First-principles data

Within transition-state theory on r2SCAN+rVV10, dicarbonyl(cyclopentadienyl)(ethyl)ruthenium adsorbed on a full inhibitor layer of bis(dimethylamino)dimethylsilane (bound by SiMe2(NMe2)2 + H* → SiC4H12N* + C2H7N; 0.7 per nm²) on methyl-functionalized amorphous SiO<sub>2</sub> (model of SiOCH) with 2.8 Si-CH<sub>3</sub>/nm² and 1.4 OH/nm² (simulation cell cross-section 1.45 nm²) (remark: not checked against measurements; one patch of a glass that a learned potential made; the slab may have a lower form; with estimated vibrations) is found to have a Arrhenius activation energy of molecular desorption (250 °C) of 0.54 eV, a log10 of the prefactor of molecular desorption in s⁻¹ (250 °C) of 17.9, a log10 of the rate constant of molecular desorption in s⁻¹ (150 °C) of 11.4 and a log10 of the rate constant of molecular desorption in s⁻¹ (250 °C) of 12.7.